formula	symmetry	method	result
KBePO₄	#33	r²SCAN	rms displacement along one axis at 0 K (K) 0.063 Å; rms displacement along one axis at 0 K (Be) 0.059 Å; rms displacement along one axis at 0 K (P) 0.040 Å; rms displacement along one axis at 0 K (O) 0.060 Å
ThCr2Si2-type SrCo₂Si₂	-	r²SCAN	rms displacement along one axis at 0 K (Sr) 0.040 Å; rms displacement along one axis at 0 K (Co) 0.039 Å; rms displacement along one axis at 0 K (Si) 0.048 Å